Simulation summary

Q: What does PET-MAD-S 1.6 (machine-learned potential) give for SnGe<sub>2</sub>Si<sub>21</sub> (Cmm2)?
A: The Hill-averaged shear modulus G<sub>H</sub> is 41.91 GPa, the polycrystalline Young's modulus (Hill) is 106.5 GPa, the max. Γ phonon freq. (computed cell) is 506.6 cm^-1, the energy of mixing ΔE<sub>mix</sub> (reference states: GeSi<sub>7</sub> and SnSi<sub>7</sub>, both in space group Cmm2) is 2.956 meV/atom, the ν<sub>H</sub> is 0.270 and the estimated Vickers hardness (empirical correlation) is 6.329 GPa.